crystal & space group & system & method & minimum optical phonon frequency ω$_{min}$ at the Γ point (imaginary modes negative) [cm⁻¹] \\
\hline
Ag$_3$Ga$_3$S$_3$Te$_2$Se & P31m, trigonal & at the lattice parameters of In$_3$Ga$_3$S$_3$Te$_2$Se & r2SCAN+D3(BJ) & -62.22 \\